First-principles data

- ordered K$_{0.5}$Li$_{0.5}$I$_{0.5}$Br$_{0.5}$ (space group Cm): DFT (PBEsol) V/N 30.2 Å³/atom
- GeSi$_5$ (space group P3m1), point defect In$_\text{Si}$ (site 4 of 10), doped with 10% indium: WC (remark: doubtful) net μ$_{spin}$ per cell 0.319 μB, maximum atom-resolved spin moment 0.077 μB
- MoSSe (space group P$\bar{6}$m2), point defect As$_\text{Se}$ (site 2 of 2), 1-in-12 replacement: DFT-LDA (remark: doubtful: it includes the strain energy of another functional's geometry) ΔE$_{sub}$ 1.51 eV
- ordered MgSn$_{0.5}$Si$_{0.5}$N$_2$(100) slab (space group I$\bar{4}$), film thickness 7.1 Å: DFT (PBE) E$_{surf}$ 2.76 J/m²
- ordered Hf$_{0.5}$Ti$_{0.5}$Si(110) slab (space group P2$_1$/m), film thickness 6.0 Å: DFT (r2SCAN) vacuum work function 3.33 eV
- ordered PbS$_{0.6}$Se$_{0.2}$Te$_{0.2}$(11$\bar{2}$0) slab (space group R3m), film thickness 8.6 Å: PW91 ionization potential (IP) 4.55 eV
- CdSe (space group Fm-3m), (110) surface, 9.9 Å film: DFT (PBEsol) E$_{surf}$ 0.60 J/m²
- Zn3SSeTe (space group Cm), (010) surface, 4.1 Å film: PBE+D3(BJ) electron affinity χ 3.24 eV
- nickel monosilicide (space group Pmmn), point defect Zn$_\text{Ni}$, +0.75% equibiaxial strain parallel to (001), Zn doping level 12.5%: DFT-LDA electronic DOS in a window of about ±0.4 eV centered on the Fermi energy 0.385 states/eV per atom
- ordered Al$_{0.5}$InGa$_{0.5}$O$_3$ (space group R3): DFT (PBEsol) largest normal-mode wavenumber at the simulation cell's Brillouin-zone center 645.8 cm⁻¹, ΔE$_{mix}$ vs. R3 In$_3$GaO$_6$ and R3 Al$_3$GaO$_6$ 46.66 meV atom⁻¹
- W$_2$VSi$_6$(001) slab (space group Fmmm), film thickness 20.4 Å: DFT (PBE) electronic DOS in a window of about ±0.2 eV centered on the Fermi energy 0.464 states/eV per atom
- TlLi$_2$NaTe$_3$ (space group P4/mmm): MACE-MPA-0 (machine-learned potential) (remark: doubtful: the cell and its end members may not have kept one structure) ΔE$_{mix}$ vs. Pm$\bar{3}$m Li$_3$TlTe$_3$ and Pm$\bar{3}$m Na$_3$TlTe$_3$ 4.767 meV atom⁻¹
- PbGeBr$_2$I$_2$ (space group P2/m), nanosheet, 2 layers thick: DFT-LDA electron affinity χ 4.40 eV
- ordered In$_{0.5}$Al$_{0.25}$Ga$_{0.25}$Se$_{0.5}$Te$_{0.5}$, nanosheet: PBE0@PBE (remark: doubtful) ionization potential (IP) 5.76 eV
- Hf3SSe4Te (space group P3m1), neutral Se-on-S antisite, 36-atom cell, from the pure elements: DFT (PBE) (remark: doubtful: it includes the strain energy of another functional's geometry) energy of formation 0.45 eV
- NbWS3Se (space group P3m1), neutral S-on-W antisite, 24-atom cell, from the pure elements: PET-OMAD-S (machine-learned potential) (remark: doubtful: it includes the strain energy of another functional's geometry) energy of formation 4.57 eV